DFT results

Formula & Space group & Theory & Result \\
\hline
Au₃Sb₂ & C2/c & r2SCAN & colour CIELAB (L*) 80; colour CIELAB (a*) -2; colour CIELAB (b*) 1; colour CIELAB (C*) 2 \\
ZrCuZn₂ & Cmcm & r2SCAN & plasma frequency 4.04 eV; rms Fermi velocity 4.42 ×10⁵ m/s; resistivity times mean free path 14.1 ×10⁻¹⁶ Ω m²; lowest plasma frequency 3.47 eV; highest plasma frequency 4.41 eV; resistivity times mean free path along best axis 12.2 ×10⁻¹⁶ Ω m² \\
LiCdNbO₄ & Cmcm & r2SCAN & electrons per atom (filled shells, Cd 4d) 9.9; band centre from the valence band top (filled shells, Cd 4d) -5.98 eV; electrons per atom (filled shells, Nb 4d) 2.7; band centre from the valence band top (filled shells, Nb 4d) -2.99 eV; electrons per atom (filled shells, O 2p) 5.0; band centre from the valence band top (filled shells, O 2p) -1.92 eV \\
Ca₄Pd₃ & R3̄m & r2SCAN & unscreened plasma energy of free electrons 3.22 eV; lowest plasmon 9.49 eV; plasmonic quality −ε1/ε2 at 633 nm 0.87; sunlight absorbed by an opaque piece 37 %; daylight through a 10 nm film 42 %; width of hyperbolic range 0.00 eV \\
La₄NSe₂S & P2/m & r2SCAN+rVV10 & absorption of a small sphere in water (400 to 700 nm) 19 μm²/μm³; absorption of a small sphere in water (700 to 1350 nm) 17 μm²/μm³ \\
Ba₂Ag₄InGe₃ & P4̄m2 & r2SCAN & colour CIELAB (L*) 74; colour CIELAB (a*) 9; colour CIELAB (b*) 10; colour CIELAB (C*) 14 \\
EuIrAl₄Si₂ & P4/mmm & r2SCAN & states at the Fermi level per eV per atom of its element (Eu 5d) 0.21; states at the Fermi level per eV per atom of its element (Eu 4f) 0.43; states at the Fermi level per eV per atom of its element (Ir 5d) 0.13; states at the Fermi level per eV per atom of its element (Al 3p) 0.22; states at the Fermi level per eV per atom of its element (Si 3p) 0.18 \\
K₂Na₂NpO₄ & C2/m & r2SCAN+U & sizes of spin moments (with spin-orbit coupling, Np) 2.46 μB; net spin moment (with spin-orbit coupling) 2.86 μB per formula unit \\
Y2PdZn2 & C2/m & r2SCAN & elastic constant (C46) 10.4 GPa \\
PdPt₇Bi₂Sb₂ & I4/mmm & r2SCAN & interband ε2 (0.5 eV) 97; interband ε2 (0.75 eV) 50; interband ε2 (1 eV) 39; interband ε2 (1.25 eV) 40; interband ε2 (1.5 eV) 32; interband ε2 (2 eV) 18 \\
IrInGe & P4/nmm & r2SCAN & colour CIELAB (L*) 74; colour CIELAB (a*) 5; colour CIELAB (b*) 0.00; colour CIELAB (C*) 5 \\
Fe₇Zn & Fm3̄m & r2SCAN & states at the Fermi level per eV per atom of its element (Fe 3d) 0.49; states at the Fermi level per eV per atom of its element (Zn 3d) 0.009 \\